Simulation summary

According to r2SCAN, CdCN2 (I-4m2) has a net magnetic moment of 0.00 μB per atom. At the r2SCAN level, Mg2 N3 Sb1 (C2/m) shows a net magnetic moment of 0.00 μB per atom. According to r2SCAN, Cd1 K5 P1 (P6̄m2) has a net magnetic moment of 0.00 μB per atom. At the r²SCAN+rVV10 level, niobium trisulfide (P2₁/m) shows a net magnetic moment of 0.00 μB per atom. According to r2SCAN, Hg2 Na1 Sr1 (Fm3̄m) has a net magnetic moment of 0.00 μB per atom. According to r2SCAN, Nb2V3Ga (P63/mmc) has a net magnetic moment of 0.00 μB per atom. At the r²SCAN+rVV10 level, SbOCl (P21/m) shows a net magnetic moment of 0.00 μB per atom. According to r2SCAN, CsN3·H2O (Pnma) has a net magnetic moment of 0.00 μB per atom. At the r²SCAN+rVV10 level, Cs3 Tl5 (Cmcm) shows a net magnetic moment of 0.00 μB per atom. According to r2SCAN, Bi3 I2 K1 O4 (Amm2) has a net magnetic moment of 0.00 μB per atom. At the r²SCAN+U level, orthorhombic perovskite NaCoF₃ shows a net magnetic moment of 0.00 μB per atom. At the r2SCAN level, Al2 Li1 Lu1 (Fm3̄m) shows a net magnetic moment of 0.00 μB per atom. At the r²SCAN+rVV10 level, Ba3 Cl1 I5 (Imm2) shows a net magnetic moment of 0.00 μB per atom. At the r2SCAN level, CaSn2Cl6 (P-31m) shows a net magnetic moment of 0.00 μB per atom. At the r2SCAN level, Al2 Co2 Ge3 Mo1 (P1̄) shows a net magnetic moment of 0.15 μB per atom. According to r²SCAN+rVV10, Cl3 Cs1 Hg1 (Pmm2) has a net magnetic moment of 0.00 μB per atom. According to r²SCAN+D4, Cl4 Cu1 Y1 (I4₁/a) has a net magnetic moment of 0.00 μB per atom. According to r2SCAN, CaCu2Te2 (P-3m1) has a net magnetic moment of 0.00 μB per atom. At the r²SCAN+rVV10 level, Bi3 Pt2 (P6₃/mmc) shows a net magnetic moment of 0.00 μB per atom. At the PBEsol level, Li1 Sr1 Tl1 (P6₃/mmc) shows a net magnetic moment of 0.00 μB per atom. At the r²SCAN+U level, Li1 Ni3 O4 (Pm3̄m) (remark: the magnetic order is undecided) shows a net magnetic moment of 0.21 μB per atom. According to HSE06+D3, Li5 N1 O1 (R3m) has a net magnetic moment of 0.00 μB per atom. At the r2SCAN level, Cd1 P2 Pb1 Se6 (P1̄) shows a net magnetic moment of 0.00 μB per atom. At the r²SCAN+rVV10 level, O4 P1 Rh1 Sn3 (R3) shows a net magnetic moment of 0.00 μB per atom.